Simulation summary

Task: estimate the r2SCAN with spin–orbit coupling result for electrons in Ag2MgGeS4 (space group I-4).
Answer: peak relaxation-time-normalized power factor at 300 K 2.1 ×10¹⁰ W/(m K² s), peak relaxation-time-normalized power factor at 600 K 8.8 ×10¹⁰ W/(m K² s) and peak relaxation-time-normalized power factor at 900 K 18 ×10¹⁰ W/(m K² s)

Q: What does HSE06 with spin–orbit coupling give for free holes in Ge3Si13 (space group P1)?
A: The Seebeck coefficient at 900 K and a carrier concentration of 1e+18 cm⁻³ is 605 uV/K, the Seebeck coefficient at 900 K and a carrier concentration of 1e+19 cm⁻³ is 442 uV/K, the Seebeck coefficient at 900 K and a carrier concentration of 1e+20 cm⁻³ is 250 uV/K and the Seebeck coefficient at 900 K and a carrier concentration of 1e+21 cm⁻³ is 86 uV/K.

Q: What does PBEsol with spin–orbit coupling give for 1T-NiTe2 (space group P-3m1)?
A: The (1/ρ)(dρ/dT) at 300 K is 0.35 % per K, the resistivity ρ at T = 77 K is 3.6 uOhm cm, the 8 nm wire resistivity at 300 K along the best of three axes is 34 uOhm cm, the current-weighted MFP at 300 K is 7.7 nm, the Drude relaxation time at 300 K is 10 fs and the Wiedemann–Franz estimate of κ_e at T = 300 K is 39 W/m·K.

Task: estimate the r2SCAN+rVV10 result for SrLaAgTe3 (space group Cmcm) (remark: without LO-TO splitting).
Answer: highest optical phonon frequency at Γ 148 1/cm

Q: What does DFT-r2SCAN give for Sc(TeO3)F (space group Pnna)?
A: The first-neighbor distance r(Te–O) is 1.86 angstrom, the first-neighbor distance r(Sc–F) is 2.02 angstrom and the first-neighbor distance r(Sc–O) is 2.03 angstrom.

Q: What does r2SCAN+rVV10 give for BaAg2GeSe3S (space group P1)?
A: The average on-site harmonic force constant for silver is 52 N/m, the average on-site harmonic force constant for barium is 59 N/m, the average on-site harmonic force constant for germanium is 227 N/m, the average on-site harmonic force constant for selenium is 111 N/m and the average on-site harmonic force constant for sulfur is 115 N/m.

Q: What does r2SCAN+U give for CsVOF3 (space group Pbam) (T = 300 K)?
A: The median group velocity of heat-carrying phonons along the direction of lowest thermal conductivity is 1.3 km s⁻¹ and the median lifetime of heat-carrying phonons along the direction of lowest thermal conductivity is 7.4 ps.

Task: estimate the HSE06 with spin–orbit coupling result for In3AlN4 (space group Cm).
Answer: ratio of electrical conductivity to relaxation time along the highest-conductivity axis at 900 K without doping 0.0011 ×10¹⁸ per Ω m s, relaxation-time-normalized conductivity at 900 K (undoped, second-highest principal value) 0.0010 ×10¹⁸ per Ω m s and undoped σ/τ along the least conducting axis at 900 K 0.00098 ×10¹⁸ per Ω m s